Computed values

| Compound | Space group | Case | Functional | Result |
|---|---|---|---|---|
| BeZnSTe | Cm, #8 | under biaxial strain of +1.6% in the (001) plane, other dimensions fixed | DFT-r2SCAN | strain energy 4.800 meV atom⁻¹; ⟨σ_∥⟩ (tension positive) 2.345 GPa |
| MnFeCo6 | P4/mmm, #123 | - | MEAM (force field) | volume 11 Å³ per atom |